DFT results

A nanosheet of ZrS2Br2 (P-1, triclinic) (4-layer stack) was studied in r2SCAN+D3(BJ)-ATM, where its m_e* equals 3.34 m₀. Within vdW-DF-cx, InGaS2 (P63mc) is found to have a m_e* of 0.17 m₀. Within PBEsol+D3, CaMg2S3 (P-3m1, trigonal) is found to have a m_e* of 0.47 m₀. ScInGa2Al3N7 (Cm, monoclinic) was studied in PBEsol, where its m_e* equals 0.27 m₀. Within rev-vdW-DF2, HfZrSnS2Se4 (Cm) (remark: doubtful: the gap is so narrow that the bands may be inverted) is found to have a m_e* of 0.42 m₀. Zr2Ni2GaSb (I-42d) was studied in PBEsol (remark: doubtful), where its m_e* equals 0.58 m₀. Zn5SSe2Te2 (I-4m2, tetragonal) was studied in r²SCAN, where its m_e* equals 0.13 m₀. Within PBEsol, BaSrCa6Se8 (Imm2, orthorhombic) is found to have a m_e* of 0.39 m₀. Cs3KH4S2Se2 (P1) was studied in PBEsol+SOC, where its m_e* equals 0.36 m₀. LuSbI6 (C2) was studied in r2SCAN+D4, where its m_e* equals 1.15 m₀. Within LDA, Zn6TeS5 (P31m) is found to have a m_e* of 0.16 m₀. Within PBEsol, Ba4AuPTeS (Pm) (remark: doubtful: the gap is so narrow that the bands may be inverted) is found to have a m_e* of 1.12 m₀. Within r²SCAN, SnSi6Ge5 (P1, triclinic) (remark: doubtful) is found to have a m_e* of 0.14 m₀. Within PBEsol+D3(BJ), In2Ga2TeSe2S (Pm, monoclinic) is found to have a m_e* of 0.14 m₀. Within r2SCAN+D3(BJ), a nanosheet of In5GaTeSe5 (Cm, monoclinic) (1 layer thick) is found to have a m_e* of 0.19 m₀. Sr4Zn2As2BiSb (Cm, monoclinic) was studied in WC (remark: doubtful: the gap is so narrow that the bands may be inverted), where its m_e* equals 0.49 m₀.